- monoclinic ZrO2 [P21/c], C on O's site, on the O site with 3 Zr neighbours at a mean 2.09 Å, net spin 0 μB at charge +4 and 1 μB at charge +3: DFT (r2SCAN) (remark: it has rearranged away from the named sites; such barriers missed their lab check, and real ones can be far lower) Marcus capture barrier (electron capture at charge +4) 0.34 eV
- P on the Si site near the interface of Si4O5N2 on Si(001), 1.6 Å into the amorphous Si4O5N2 from interface 2, at a site bonded to 1 N + 3 O: DFT (r2SCAN) (remark: one site in one model; one charge is only metastable; includes a wider rearrangement of the stack; the same calculation in HSE06 missed its lab check) transition level above valence band of Si (+1/0) 1.08 eV, transition level above valence band of Si (+1/-1) 1.08 eV, transition level above valence band of Si (0/-1) 1.08 eV
- fluorine-terminated bixbyite-type In2O3(111) with a F surface density of 3.4 nm⁻², ligand transfer F* + Si(CH3)4 → CH3* + SiF(CH3)3, which hands CH3 to a top In atom (originally bonded to 3 O and 3 F), 1.78 nm² cell: ωB97M-V//r2SCAN+rVV10 (remark: not checked against measurements; the reagent may bind far more strongly at the surface's O) adsorption energy before reaction (negative if bound) -0.40 eV
- hydroxyl-covered monoclinic HfO2(-111) with OH densities of 2.3 nm⁻² (terminal) and 2.3 nm⁻² (bridging), W atom (in C8H19N2OW; bonded to 2 N and O, and to 2 O of the surface) of the adsorbed product of the step O-W(NtBu)2(NMe2)* + H2O → O-W(NtBu)2(OH)* + HNMe2 (earlier: W(NtBu)2(NMe2)2 binds at O-H and loses NMe2 as HNMe2), coverage 0.76 per nm²: HSE06 ΔSCF on r2SCAN+rVV10 geometries (remark: its lab check passed, but had no case like this; its calibration, in a metal, may not carry over; the product may have lower forms; less sure for a transition metal in a compound) core-level W 4f7/2 binding energy (from the vacuum level of the adsorbate-free surface, calibrated to one measured line) 39.38 eV
- gaseous CoCp(py), name: (cyclopentadienyl)(pyridine)cobalt: PBE0-D3(BJ)//ωB97X-D3(BJ) (remark: not checked against measurements) vertical ionization energy 5.42 eV, adiabatic ionization energy 5.43 eV, vertical electron affinity 0.28 eV, adiabatic electron affinity 0.63 eV, anion vertical detachment energy 0.73 eV
- interfacial diffusion of Ge along the N-terminated Cu(111)–TiN(111) coincidence boundary, matched at 4:3 surface cells, rotated by 30°, TiN strained by -2.4% and -2.4%: DFT-PBEsol (remark: the same calculation in r2SCAN missed its lab check; an idealized interface) activation energy including any defect formation (along [-101]) 1.26 eV, activation energy including any defect formation (along [1-21]) 1.26 eV, activation energy in the easiest direction minus the bulk's -0.62 eV, activation energy in the easiest direction minus the bulk's, plus the segregation energy -0.59 eV
- slab of W(110) with preadsorbed O (0.50 ML, 2×1 pattern, threefold hollow positions) and 3.5 Cl atoms subsequently adsorbed per nm², removal of one surface atom as WO2Cl2(g), 1.13 nm² cell: r2SCAN+rVV10 (remark: not checked against measurements; an upper bound) removal energy (at the easiest site found, with any ligands taken from the surface) 8.69 eV
- thermal ALD cycle [RhCl(PF3)2]2/purge/HCOOH/purge for Rh growth on Rh(211), doses: 10 Pa for 2 s then 100 Pa for 10 s, with 5 s purges: a mean-field microkinetic model on rev-vdW-DF2 (worse than guessing on published processes) (remark: this model missed its lab check; every site acts as a step edge in the model; self-limited growth; not yet steady) net Rh growth per cycle (300 °C) 7.3 atoms/nm²
- Ag(111) surface carrying 3.5 adsorbed nitrogen atoms per nm², with no termination before adsorption, reaction 1/2 N2(g) → N(surface), 0.86 nm² cell: r2SCAN+rVV10 (remark: this method missed its lab check; a rebuilt layer, which a real surface needn't reach) mean reaction energy (from zero up to this coverage) 2.67 eV, mean reaction energy (from 1.2 per nm² up to this coverage) 2.57 eV
- pristine Cu(100) after an uptake of 3.9 Cl atoms nm⁻², recoil ejection of Cu from the surface, kick along the outward normal to the Cu atom, which has 8 Cu-Cu and 1 Cu-Cl bonds to the surface and lies 1.69 Å below the highest atom, 1.01 nm² cell at 0 K, one trajectory after a recoil of 5.417 eV: r2SCAN molecular dynamics magnetic moment within the Cu's atomic spheres (at 137.19 fs) 0.24 μB, magnetic moment within the Cu's atomic spheres (at 181.85 fs) 0.28 μB
- α-Al2O3 [No. 167], Zn_Al-Ca_Al, charge -1, spin 1/2, about C1 symmetry, nucleus: O with 3 Al at 1.85 to 1.97 Å, with the most spin: r2SCAN on HSE06 geometries quadrupole coupling eQVzz/h of ¹⁷O -6.57 MHz, net spin on the atom (in its Voronoi cell) 0.446 electrons
- hexagonal Co [No. 194], in shear on (11-22) along [11-2-3], other stresses relaxed: DFT (r2SCAN) true shear stress (at 1.4% shear strain) 1.40 GPa, true shear stress (at 2.4% shear strain) 2.37 GPa, true shear stress (at 3% shear strain) 2.82 GPa, true shear stress (at 3.5% shear strain) 3.21 GPa, true shear stress (at 4.4% shear strain) 3.46 GPa